First-principles data

Zn at the coincidence interface of Mo(110) with β-Si3N4(0001), one solute atom per 1.05 nm², matched at 15:2 surface cells, rotated by 19.5°, Si3N4 strained by 3.6% and 1.5% / r²SCAN (remark: not checked against measurements; an idealized interface, with no sites tried inside the Si3N4) / energy change on moving the solute from a substitutional site in bulk Mo to the most stable segregation site: -0.77 eV
bare RuAl(110) surface, ordered monolayer of the thiol C6HF5S (R-SH → RS* + ½ H2, R = pentafluorophenyl), 3.99 molecules per square nanometre, with 2 in the computational cell / optB88-vdW on rev-vdW-DF2 geometries (remark: this kind of calculation missed its lab check; r2SCAN+rVV10's magnetism here may be an artefact; such changes were mostly too negative; noisy by about 0.05 eV; a packing with broken molecules is lower, so the layer may not last) / work function change upon coating: 0.40 eV
the transition state of the gas-phase protolysis Ir(CH2CHCHCH2)Cp + CH3OH → Ir(CH2CHCHCH2)(CH3O) + CpH, singlet path / ωB97X-D3(BJ) / distance between the Ir and C atoms of the bond being broken: 2.32 angstrom / MBO(Ir–C) for the breaking bond: 0.94 / distance between the H and O atoms of the bond being broken: 1.21 angstrom / MBO(H–O) for the breaking bond: 0.41 / forming Ir–O bond length: 2.03 angstrom / forming-bond Ir-O Mayer BO: 0.50
outward migration of atomic nitrogen at the aluminum-terminated (110) surface of Al3Ta, 4.3 N/nm² adlayer (3 per cell), initial state: weakest-bound atom at its most stable site up to 2.15 Å deep, final state: at its most stable surface site, others adsorbed throughout / r²SCAN+rVV10 on rescaled rev-vdW-DF2 geometries (remark: not checked against measurements) / overall activation barrier E_a (not ZPE-corrected): 1.17 eV